{"compound": "TiVNi2Ge4", "space_group": "I4/mmm, no. 139", "method": "DFT (LDA)", "theoretical band gap [eV]": 0.00}
{"compound": "Mg13Ag2", "space_group": "P-1, no. 2", "system": "copper incorporated on the silver sublattice (Cu_{Ag}), 1 in every 6 substituted", "method": "OFR2", "remark": "doubtful: it includes the strain energy of another functional's geometry", "substitution energy [eV]": 0.39}
{"compound": "Na2YInI6", "space_group": "R3", "method": "hybrid DFT (HSE06)", "lattice parameter along the a axis [Å]": 8.098, "unit-cell edge length c [Å]": 22.30}
{"compound": "L-Mg2NF", "method": "HSEsol", "theoretical minimum direct energy gap [eV]": 3.603}
{"compound": "WMo2Ru5", "space_group": "Fmm2", "system": "neutral Ru-on-W antisite, 32-atom cell", "method": "DFT (PBEsol)", "density of states N(E) averaged over approximately E_F ± 0.4 eV [states/eV per atom]": 0.890}
{"compound": "CaNiO3", "space_group": "R-3c, no. 167", "system": "sodium incorporated on the calcium sublattice (Na_{Ca}), 1 in every 8 substituted", "method": "PET-OMAD-S (machine-learned potential)", "substitution energy [eV]": 4.72}
{"compound": "Sr2Au4ZnGe3", "space_group": "P-4m2", "system": "neutral Au vacancy (site 3 of 3), 30-atom cell", "method": "r2SCAN+SOC", "density of states N(E) averaged over approximately E_F ± 0.4 eV [states/eV per atom]": 0.380}
{"compound": "CsLi2BiBr6", "space_group": "R-3, no. 148", "system": "(11-20) surface, film thickness 10.4 Å", "method": "DFT (r2SCAN)", "surface energy per unit area [J m⁻²]": 0.17}
{"compound": "PtCo2Rh3Al6", "space_group": "Cmmm", "method": "optB88-vdW", "density of states N(E) averaged over approximately E_F ± 0.4 eV [states/eV per atom]": 0.453, "spin polarization P close to the Fermi level [%]": 7.70, "highest spin moment of any atom [μB]": 0.323}
{"compound": "Mg4TaNbO9", "space_group": "P3c1, no. 158", "method": "MACE-MPA-0 (machine-learned potential)", "ΔH_mix relative to Mg4Ta2O9 (P-3c1) and Mg4Nb2O9 (P-3c1) [meV/atom]": -0.453}
{"compound": "Sr9In3O2", "space_group": "P-3m1, no. 164", "system": "barium incorporated on the strontium sublattice (Ba_{Sr}) (12-fold site), 1 in every 18 substituted", "method": "DFT (PBEsol)", "substitution energy [eV]": 0.09}
{"compound": "Ti2Sn", "system": "(10-10)-cut slab, around 8 Å in thickness", "method": "PBEsol+DMFT", "long-time d-shell moment in the paramagnet (maximum over sites) [μB]": 0.413, "largest equal-time local magnetic moment of any d shell [μB]": 1.722, "quasiparticle mass enhancement": 1.342}